Simulation summary

[DFT-LDA] Zr3Cl4F2, sheet (remark: doubtful: it includes the strain energy of another functional's geometry): mixing energy relative to isostructural ZrCl2 and ZrF2 sheets = 3.324 meV per atom